orthorhombic HfTiIn5 [Cmmm, no. 65]; r2SCAN; formation energy from the elements -0.25 eV atom⁻¹
orthorhombic Cs4In3AlSi2P8 [P222, no. 16]; r2SCAN+rVV10; formation energy from the elements -0.51 eV atom⁻¹
trigonal AlSi3C3N [P3m1, no. 156]; r2SCAN; formation energy from the elements -0.60 eV atom⁻¹
Nb3Be2 [P4/mbm]; r2SCAN; formation energy from the elements -0.15 eV atom⁻¹
KTlSn2O3 [R3]; r2SCAN; formation energy from the elements -1.33 eV atom⁻¹
trigonal TiCoRu2Al2 [P3m1, no. 156]; r2SCAN; formation energy from the elements -0.73 eV atom⁻¹
trigonal V7S13 [P-3, no. 147]; r2SCAN; formation energy from the elements -1.08 eV atom⁻¹
cubic ZnBe3O4 [P-43m, no. 215]; r2SCAN; formation energy from the elements -2.52 eV atom⁻¹
orthorhombic Rb2BeSe2 [Ibam, no. 72]; r2SCAN+rVV10; formation energy from the elements -1.23 eV atom⁻¹
tetragonal Ba2La5As2Se3S2 [I4/mmm, no. 139]; PBEsol; formation energy from the elements -1.94 eV atom⁻¹
Mo2Te3 [C2/m]; r2SCAN+rVV10; formation energy from the elements -0.22 eV atom⁻¹
triclinic Ba6Cm2Mo3O18 [P-1, no. 2]; r2SCAN+U; formation energy from the elements -2.89 eV atom⁻¹